DFT results

GGA-PBEsol gives SrN3Cl (P21/m) a calculated band gap of 4.2 eV.